First-principles data

optB88-vdW//rev-vdW-DF2 predicts that SiH2Cl adsorbed on Si-terminated TaSi2(10-12) precovered with 9.2 Cl per nm² (periodic surface cell of 1.53 square nanometres) (remark: the same calculation in rev-vdW-DF2 missed its lab check on clean surfaces; the surface itself rearranges; the layer rearranges into a higher form than its reference, and a lower one may exist; the layer has a lower arrangement that the search missed; may include a further rebuilding of the surface; the layer is metastable) has an E_form (ref. SiH4(g), HCl(g), H2(g)) of -0.54 eV and a shift in adsorption energy vs. the clean surface (positive if weaker) of 1.04 eV.